Simulation summary

| compound | case | theory | remark | E_vac − E_F [eV] |
|---|---|---|---|---|
| SrMnRhGe2 | film, in (100) orientation,, t ≈ 8 Å, outermost Mn atoms replaced with Cu | HSE06 | doubtful | 3.49 |